Calculated properties

- γ-Ti3O5 (space group C2/c): r2SCAN+DMFT at 600 K with no U on the anions, paramagnetic energy of the lowest plasmon by DMFT, for the best-conducting or the mean polarisation 1.71 eV
- Li5ReO5 (space group C2/m, monoclinic): r2SCAN+DMFT at 600 K with no U on the anions, paramagnetic (remark: as a metal, which may be false) energy of the lowest plasmon by DMFT, for the best-conducting or the mean polarisation 1.46 eV